{"compound": "MgCu₃S₂TeSe", "space_group": "Pm, #6", "method": "SCAN+rVV10", "electronic density of states near the Fermi level (within about 0.2 eV) [states/eV per atom]": 0.708}
{"compound": "PdNi₃B₂", "space_group": "Fmm2, #42", "system": "-1% strain applied along the [100] axis", "method": "DFT (LDA)", "electronic density of states near the Fermi level (within about 0.2 eV) [states/eV per atom]": 0.594}
{"compound": "V₂MoSi₂", "space_group": "P4/mbm, #127", "system": "at the lattice parameters of Ta₂MoSi₂", "method": "BEEF-vdW", "electronic density of states near the Fermi level (within about 0.2 eV) [states/eV per atom]": 0.983}
{"compound": "Cu7Cd", "space_group": "Fm-3m", "method": "OFR2", "electronic density of states near the Fermi level (within about 0.2 eV) [states/eV per atom]": 0.312}